Calculated properties

| Compound | Symmetry | System | Method | Result |
|---|---|---|---|---|
| NiP4Si3 | I-42m, no. 121 | (110) facet, terminated by Si2P2 over NiSiP2, from the bulk band edges | r2SCAN | ionization potential (IP) 4.86 eV |
| MgTe | F-43m | Mg vacancy | r²SCAN+rVV10 with HSE06 band edges | (1-/2-) defect level above the top of the valence band 1.81 eV; (1-/2-) defect level below the bottom of the conduction band 1.52 eV |
| Pb6Se5 | C2/m, no. 12 | (131) facet, terminated by Pb over Pb4Se5 | r²SCAN+rVV10 | E_surf 0.29 J/m^2 |
| ordered Sc0.25Al0.75N | Cm, no. 8 | substitutional Mg impurity at the Sc site | r²SCAN with HSE06 band edges | zero-phonon line for electron capture in charge state 0 3.85 eV; Franck-Condon shift d_FC for capture of an electron by a center of charge 0 0.56 eV; ⟨ħω⟩ (e⁻ capture, initial q = 0) 73 meV; lower-bound Huang-Rhys factor for capture of an electron by the defect with charge 0 7.6; classical NMP barrier (e⁻ capture, initial charge state 0) 4.89 eV; emission maximum assuming radiative electron capture by a center of charge 0 3.30 eV |
| Mg3O4V | Cmmm, no. 65 | interchange of one Mg atom and one V atom, charge: 0 | r²SCAN+U | ΔE for site exchange of a nearby atom pair 0.02 eV |
| Y3Co2Ge4 | C2/m | (100) surface, ending in Ge over Y | r2SCAN | workfunction 3.50 eV |
| NiMnSe4 | P2/m | - | r²SCAN+rVV10 | work function W of the 2D sheet 5.23 eV; layer thickness between outermost atomic planes 2.75 angstrom; layer strain upon isolation from the bulk -0.6 %; interlayer d-spacing of the bulk 5.71 angstrom; min. interlayer contact length 3.57 angstrom |
| Tutton salt Rb2Mn(SO4)2·6H2O | - | (10-2) facet, terminated by H over H and H | r²SCAN+U | outward shift δz of outer H atoms with respect to mid-slab -1.03 angstrom |